Task: estimate the PBEsol result for orthorhombic Cu3Sc2Ti (Cmmm, orthorhombic) (same cell size and shape as Sc2TiPd3).
Answer: magnetic moment 0.12 μB/atom

Q: What does r2SCAN give for rhombohedral CoGe2IrSi2 (R-3m, rhombohedral)?
A: The volume per atom is 14.8 Å³ per atom.

Task: estimate the r2SCAN result for hexagonal AgAuCs2Te2 (P-6m2, hexagonal) (-0.5% strain applied along the [0001] axis).
Answer: average lateral strain 0.059 %

Task: estimate the vdW-DF result for orthorhombic CaGaSiY (Amm2, orthorhombic).
Answer: D(E) averaged from about 0.2 eV below to about 0.2 eV above EF 0.676 states/eV per atom

Q: What does r2SCAN give for monoclinic AgCuGa2STe3 (Cm, monoclinic)?
A: The a-axis lattice constant is 8.451 angstrom, the b is 8.274 angstrom, the lattice parameter c is 7.327 angstrom, the ρ is 5.697 g/cc, the avg. NN distance rNN is 2.439 angstrom and the angle between the a and c axes of the conventional cell is 124.3 degrees.

Task: estimate the revTPSS result for cubic FeNbP (F-43m, cubic).
Answer: calculated E_gap 0.55 eV

Q: What does PBEsol give for monoclinic CdMgSe2 (Cm, monoclinic) (under 1 GPa pressure)?
A: The volume per atom is 26.6 Å³ per atom.

Q: What does RPA@r2SCAN give for rhombohedral BiCa2I (R-3m, rhombohedral)?
A: The formation energy per atom is -1.35 eV per atom.

Q: What does AM05 give for tetragonal Ag8Re (I4/mmm, tetragonal) (same cell size and shape as RePt8)?
A: The D(E) averaged from about 0.2 eV below to about 0.2 eV above EF is 0.612 states/eV per atom, the degree of spin polarisation around EF is -10.18 % and the maximum spin magnetic moment on a single atom is 1.108 Bohr magnetons.

Q: What does GFN1-xTB (tight binding) give for tetragonal CGe3Si2 (I-4m2, tetragonal) (-0.5% biaxial strain parallel to (001))?
A: The volume per atom is 19.6 Å³ per atom.

Q: What does r2SCAN give for B11 AgTi (P4/nmm, tetragonal) (+2.4% axial strain along [110] at fixed cross-section) (remark: without LO-TO splitting)?
A: The top zone-centre optical mode is 293 1/cm.

Task: estimate the PBEsol result for Ga2GeSe (I-42d) (at 8 GPa) (remark: without LO-TO splitting).
Answer: top zone-centre optical mode 325 1/cm

Task: estimate the r2SCAN+D3(BJ) result for trigonal Cl6Mo (P-31m, trigonal) (under 2 GPa pressure).
Answer: softest optical mode frequency at q = 0 (negative if unstable) 93.65 1/cm

Q: What does PBEsol give for monoclinic Be2P3SbSi2 (C2, monoclinic)?
A: The polycrystalline shear wave velocity is 4.302 km s⁻¹ and the θD from the mean sound velocity is 539.1 K.

Task: estimate the WC result for Ca2SnS3 (P-3m1).
Answer: CBM effective mass 0.31 m_0

Q: What does HSE03 give for hexagonal Cu3Ir2Pt (P-6m2, hexagonal) (+1.5% biaxial strain parallel to (0001))?
A: The D(E) averaged from about 0.2 eV below to about 0.2 eV above EF is 0.723 states/eV per atom, the E(ε) − E(0) is 9.886 meV atom⁻¹ and the avg. in-plane stress (+ = tension) is 7.321 GPa.